| Compound | Case | Theory | Remark | max. antiparallel local moment (PAW sphere, absolute value) [Bohr magnetons] | Maximum local moment magnitude, PAW-sphere integrated [Bohr magnetons] |
|---|---|---|---|---|---|
| 1H-MoS2 monolayer (free-standing) with two nearest-possible S vacancies on opposite faces, plus one Cl atom | at its landing spot on the sheet | r²SCAN+rVV10 | - | 0.14 | 0.52 |
| isolated Si atom on a free-standing pristine graphene sheet | at the penetration transition state | rev-vdW-DF2 on r²SCAN+rVV10 geometries | bonds of the sheet break open | 0.09 | 0.18 |
| single HF molecule on free-standing graphene with a 6-atom ring vacancy | fragments chemisorbed after dissociation | RPBE-D3(0) on r²SCAN+rVV10 geometries | one such state, which may not be the lowest | 0.52 | 0.54 |
| one Xe atom on free-standing graphene with a V6 pore formed by removing one hexagonal ring | at the vdW adsorption minimum | RPBE-D3(0) on r²SCAN+rVV10 geometries | - | 0.53 | 0.53 |